crystal & symmetry & system & measured & functional & calculated band gap [eV] \\
\hline
TiO$_{2}$ & P4$_{2}$/nmc, no. 137 & lattice fixed to that of HfO$_{2}$ & unstrained TiO2 (phase not stated): band gap = 3.05 eV (at T above 800 K) & HSE06 & 3.12 \\
karrooite (MgTi$_{2}$O$_{5}$) & Cmcm, no. 63 & pressure: 5 GPa & MgTi2O5 (Cmcm) at ambient pressure: band gap = 3.6 eV (298 K) & HSE06 & 4.43 \\